First-principles data

r²SCAN ΔSCF gives an O atom (neighbours Ga at 1.80 Å (which has 4 O), Zn at 1.91 Å (4 O), Zn at 2.01 Å (4 O), Zn at 2.33 Å (4 O); 2.69 Å from the defect) at interstitial H (charge -1; as H on metal; nearest metals Zn at 1.7 Å, Zn at 1.9 Å, Zn at 2.1 Å, Ga at 2.7 Å and Zn at 2.7 Å) in low-density amorphous InGaZnO₄ (5.53 g/cm³) (remark: not checked against measurements; a learned potential made the glass; usually not the lowest form at this charge; without the cell's charged background, about 0.2 eV higher per unit of positive charge) an O 1s core-level shift (CLS) from the mean O binding energy in the pristine film of -0.39 eV.